{"formula": "tantalum (Ta)", "sg": "Im-3m", "case": "randomly distributed substitutional Mo on Ta sites, 3.0 per 100 lattice sites", "xc": "GGA-PBEsol", "typical distance from Mo to the nearest Mo [Å]": 4.69, "typical distance from Mo to the nearest Ta [Å]": 2.77, "typical distance from Ta to the nearest Ta [Å]": 2.82}